Calculated properties

With PBEsol+SOC, we obtain for the (110) surface of IrNiCu2 (P4mm) (3.7 Å film) a density of states within about 0.2 eV of the Fermi level of 1.238 states/eV per atom, a largest spin moment on one atom of 0.549 μB and a largest orbital moment on one atom, in size of 0.080 μB.
With DFT-PBEsol, we obtain for a neutral O vacancy in MnB2GeO6 (R-3) (40-atom cell, from the pure elements) a formation energy of 5.4 eV.
Calculations on a substitutional As impurity at the Si site (4-fold site) in La2TiRh4Si3 (C222, No. 21) (sublattice concentration 1/9) with r2SCAN+SOC yield a density of states within about 0.4 eV of the Fermi level of 0.622 states/eV per atom.
With DFT (LDA), we obtain for the MoCr8 (101) surface (I4/mmm, No. 139) (film thickness 10.8 Å) a work function of 3.9 eV.
With vdW-DF2, we obtain for Pd5ZnP (P4/mmm, No. 123) a density of states within about 0.4 eV of the Fermi level of 0.461 states/eV per atom.
With PET-OMAD-S+D3(BJ) (machine-learned potential), we obtain for Al3As2Sb (Pmn21) a shear modulus (Hill average) of 32.08 GPa, a Young's modulus (Hill average) of 82.67 GPa, a Poisson's ratio (Hill average) of 0.289, a Vickers hardness (empirical estimate) of 4.844 GPa, a longitudinal speed of sound in a polycrystal of 5.159 km/s and a transverse speed of sound in a polycrystal of 2.812 km/s.
With r2SCAN+rVV10+SOC, we obtain for Ba2MgS2I2 (I4/mmm, No. 139) an electron effective mass of 0.51 m_e.
Calculations on the ZrCoPt2 (100) surface (I4/mmm, No. 139) (film thickness 5.8 Å) with DFT (r2SCAN) yield a magnetic moment of 0.4 μB/atom.
Calculations on Cd3Al2GaBi3Te3 (Cm) with AM05 (remark: doubtful: it includes the strain energy of another functional's geometry) yield a formation energy of -0.1 eV/atom.
With DFT (LDA), we obtain for a substitutional I impurity at the Te site (next to 3 Sb) in GeSb2Se2Te2 (Cm, No. 8) (sublattice concentration 1/12) a substitution energy of 0.0 eV.
With DFT-PBEsol, we obtain for the CuVO3 (010) surface (Cm, No. 8) (film thickness 7.8 Å) a mean distance to the nearest neighbour of 1.724 Å, a distance between the film's outermost nuclei of 6.952 Å and a shortest distance between two atoms of 1.651 Å.
Calculations on an ultrathin sheet of Sn4TeS7 with SCAN+rVV10 (remark: doubtful) yield an ionization potential of 6.6 eV.
With DFT (LDA), we obtain for the ScPdP (001) surface (Pnma, No. 62) (film thickness 3.7 Å) a computed band gap of 0.4 eV.
Calculations on neutral interstitial H in H2HgNCl (Pmma, No. 51) (40-atom simulation cell) with rVV10 yield a net spin moment of the cell of 1 μB and a largest spin moment on one atom of 0.175 μB.
Calculations on the (100) surface of Ru2CuAl3 (P4/nmm) (8.5 Å film) with DFT (r2SCAN) yield a computed band gap of 0.0 eV.
With DFT-PBEsol, we obtain for a substitutional Sb impurity at the B site in Mg3BN3 (magnesium boron nitride) (P4/mmm, No. 123) (sublattice concentration 1/8) a net spin moment of the cell of 2 μB and a largest spin moment on one atom of 0.138 μB.
Calculations on the Ti2Pd3 (110) surface (Cmcm, No. 63) (film thickness 13.3 Å) with DFT-PBEsol yield a density of states within about 0.2 eV of the Fermi level of 0.887 states/eV per atom.
With hybrid DFT (HSE06), we obtain for Nb14MoIn (P4/mmm, No. 123) a density of states within about 0.4 eV of the Fermi level of 0.838 states/eV per atom.
With PET-OMat-S (machine-learned potential), we obtain for Co2AgAl4 (R3m, No. 160) (remark: without LO-TO splitting) a highest zone-center phonon of 360 cm-1.
Calculations on a neutral S vacancy (site 3 of 3) in TiSn3S6Se2 (P-3m1, No. 164) (36-atom simulation cell) with r2SCAN+D3(BJ) yield a net spin moment of the cell of 1.911 μB and a largest spin moment on one atom of 0.535 μB.
Calculations on the B8 aluminum phosphide (10-10) surface (film thickness 9.3 Å) with DFT (r2SCAN) yield a work function of 5.9 eV.
Calculations on Mg2HgZnS4 (P3m1, No. 156) with DFT (r2SCAN) yield a lattice constant a of 3.995 Å and a lattice constant c of 13.12 Å.
Calculations on a sheet of YPSe4 (P-1) (1 layer) with HSE06+D3(BJ) yield an electron affinity of 4.2 eV.
With MS0, we obtain for Ti2WAgAl8 (P4mm) a density of states within about 0.4 eV of the Fermi level of 0.541 states/eV per atom, a spin polarisation near the Fermi level of -0.05 % and a largest spin moment on one atom of 0.207 μB.
With DFT (LDA), we obtain for a substitutional S impurity at the O site in tetragonal spinel nickel rhodite (sublattice concentration 1/16) a density of states within about 0.4 eV of the Fermi level of 0.717 states/eV per atom, a spin polarisation near the Fermi level of -44.02 %, a net spin moment of the cell of 7.973 μB and a largest spin moment on one atom of 1.268 μB.
Calculations on Al3GaP2As2 (P-1, No. 2) with hybrid DFT (HSE06) yield a computed band gap of 1.0 eV.
Calculations on the PdNi3 (010) surface (C2/m, No. 12) (film thickness 7.7 Å) with DFT (r2SCAN) yield a surface energy of 2.1 J/m2.
Calculations on C15 ZrCo2 with DFT-PBEsol yield a density of states within about 0.4 eV of the Fermi level of 1.248 states/eV per atom.
Calculations on the SrCo2Ga2 (100) surface (I4/mmm, No. 139) (film thickness 8.3 Å) with mBEEF (remark: doubtful: it includes the strain energy of another functional's geometry) yield a surface energy of 1.0 J/m2.
With DFT (r2SCAN), we obtain for a substitutional Ir impurity at the Si site in fluorite-type cobalt disilicide (Fm-3m, No. 225) (sublattice concentration 1/32) a lattice constant a of 5.327 Å, a mean distance from the doped site to its 4 nearest neighbours of 2.339 Å and a change in volume per atom of 0.693 %.
With DFT-PBEsol, we obtain for WRu4 (I4/m, No. 87) a volume of 14 Å³/atom.
Calculations on Rb2In2PoTe (P-1) with PET-MAD-S 1.6 (machine-learned potential) yield a bulk modulus of 20 GPa.